DFT results

Calculations on CeRhSi2 [Cmcm, #63] with r²SCAN+rVV10 yield a largest atomic magnetic moment of 0.65 μ_B, a volume magnetization μ_0M of 0.00 T, a spin polarization ratio at the Fermi energy (absolute value) of 0.0 % and an energy of the lowest non-ferromagnetic order relative to the ferromagnetic state of -4 meV per magnetic atom.
With DFT-r2SCAN, we obtain for CeMg2Si2 [P4/mmm] a largest atomic magnetic moment of 0.99 μ_B, a volume magnetization μ_0M of 0.00 T, a spin polarization ratio at the Fermi energy (absolute value) of 0.0 % and an energy of the lowest non-ferromagnetic order relative to the ferromagnetic state of -39 meV per magnetic atom.